Computed values

## Sr2Rh12Si7 (P-6, #174)
r²SCAN results
CIELAB lightness L*: 79
a*: 0.00
CIE 1976 b* coordinate: 2
C* value in CIELAB color space: 2

## Ti4VFe3 (P4/mmm, #123)
r²SCAN results
incompressibility: 170 GPa

## Ti3NbSb (P-1, #2)
r²SCAN results
single-crystal elastic constant C24: -4.8 GPa
single-crystal elastic constant C25: 6.8 GPa
single-crystal elastic constant C26: 19.5 GPa
single-crystal elastic constant C34: 4.3 GPa
single-crystal elastic constant C35: -4.3 GPa
single-crystal elastic constant C36: -3.6 GPa

## LaScAs2 (R-3m, #166)
HSE results
calculated band-gap energy: 0.0 eV

## C16H14IN3O2 (P1, #1)
r2SCAN+rVV10 shifted to the HSE06 gap results
principal refractive index at 589 nm (16° from a): 1.65
RI at 589 nm (vibration direction 20° from b): 1.92
589 nm refractive index for polarization 24° off the c-axis: 2.11

## Tl3AsSe4 (Pnma)
r2SCAN+rVV10 results
valence-band separation E_v1 − E_v2: 0.00 eV

## LaPt3Au2 (P6/mmm, #191)
r²SCAN results
unscreened Drude plasma frequency ħω_p: 4.35 eV
smallest eigenvalue of the unscreened plasma frequency tensor: 3.83 eV
lowest plasmon energy: 9.16 eV
−Re(ε)/Im(ε) at a wavelength of 633 nm: 0.14
solar absorptance of an opaque sample: 40 %
luminous transmittance T_lum for a 10 nm thin film: 24 %

## KSrBP2O8 (Cc)
r²SCAN results
average net Bader charge per K atom: 0.89 e
average net Bader charge per Sr atom: 1.72 e
average net Bader charge per B atom: 2.46 e
average net Bader charge per P atom: 3.88 e
average net Bader charge per O atom: -1.60 e

## C28H32NiP2S2 (P-1, #2)
r2SCAN+rVV10 results
average Bader volume of Ni: 14.4 Å^3
average Bader volume of C: 11.7 Å^3
average Bader volume of P: 10.4 Å^3
average Bader volume of H: 6.6 Å^3
average Bader volume of S: 25.2 Å^3

## NaCuMnCl6 (P312, #149)
r2SCAN+U results
formation energy from the elements: -1.2 eV/atom

## Y8BTe4S3 (R-3m, #166)
r2SCAN+rVV10 results
EFG tensor eigenvalue V_zz for B: -0.06 ×10²¹ V/m²
B-site field-gradient asymmetry parameter: 0.00
abs(C_Q) for B: 0.057 MHz
highest-frequency B NQR line: 0.029 MHz
EFG tensor eigenvalue V_zz for S: -0.69 ×10²¹ V/m²
S-site field-gradient asymmetry parameter: 0.85

## Fe2RuI8 (C2/m, #12)
r2SCAN+U+rVV10 results
energy above the ground-state hull: 101 meV atom⁻¹
ρ_calc: 5.17 g/cm3
ΔH_f (incl. SOC): -0.177 eV/atom